Calculated properties

Nb7Ni6 (space group R-3m) was studied in PBE, where its V/N equals 14.6 Å^3/atom. Within r2SCAN+rVV10, AgAuS (space group Fddd) is found to have a density of 9.12 g/cm³ and a cohesive energy of 3.43 eV/atom. In experiments on AgAuS (petrovskaite), the density is 9.44 g/cm³ (X-ray density). Within r²SCAN, RbSbO2 (space group C2/c) is found to have a formation enthalpy of -1.63 eV/atom. Within r²SCAN, Os7Ir5 (space group R-3) is found to have a formation enthalpy of 0.08 eV/atom. Within r2SCAN+U, UVF6 (space group Fm-3m) is found to have a density of 4.35 g/cm³. molysite (FeCl3) (space group R-3) was studied in r2SCAN with spin-orbit coupling, self-consistent, where its self-consistent r2SCAN magnetocrystalline anisotropy constant K equals -0.17 MJ/m³ and its self-consistent r2SCAN magnetic anisotropy energy per magnetic atom equals -0.100 meV. Within r2SCAN+U, KLi2FeF6 (space group I4mm) is found to have a V/N of 13.1 Å^3/atom. Within PBE, NaMnWCl6 (space group R3) is found to have a magnetization μ_0M (PBE) of 0.11 T. Li11Co2N7 (space group C2) (no spin) was studied in r²SCAN, where its theoretical electronic band gap equals 0.35 eV. Within PBE, LiYGe (space group P-62m) is found to have a modulus of elasticity in shear of 47 GPa and a Young's modulus of elasticity of 112 GPa. Within r²SCAN, Pb2HgWO6 (space group R3) is found to have a density of 9.93 g/cm³, a formation energy ΔE_cp relative to the most competing phases of 54 meV per atom and a cohesive energy of 4.64 eV/atom. Within r²SCAN, Zn2BeCrN4 (space group I-4) is found to have a net magnetization of 0.00 Bohr magnetons per atom.